DFT results

At the r2SCAN level, a Ga atom (neighbours O at 1.80, 1.82 and 1.90 Å; nearest metal Ga at 2.95 Å; 1.76 Å from the defect) with the most spin in its sphere at an O vacancy (charge +1; the missing O was bonded to 2 Ga and 1 Zn; nearest metals Ga at 1.8 Å, Ga at 1.8 Å, Zn at 2.2 Å, Ga at 3.2 Å and In at 3.4 Å) in low-density amorphous InGaZnO₄ (5.24 g/cm³) (remark: a learned potential made the glass; this form is never the stable one in HSE06) shows a spin-up minus spin-down s-electron count in the atomic PAW sphere of 0.045 electrons, a spin-up minus spin-down p occupancy of the atom's PAW sphere of 0.065 electrons and a d-orbital spin population in the atom's PAW sphere of 0.015 electrons.